Q: What does r²SCAN+U+rVV10 give for orthorhombic CuMnVO₄ (Cmcm, No. 63)?
A: The shear modulus is 44 GPa and the Young's modulus is 118 GPa.

Q: What does HSE06 hybrid DFT give for tetragonal Ga₄SnSb₂Se (I4̄2m, No. 121)?
A: The calculated band gap is 0.5 eV.